HSE06 hybrid DFT predicts that Hf3Rh2NiGa2Al in Cm has an electronic density of states near the Fermi level (within about 0.4 eV) of 0.360 states/eV per atom.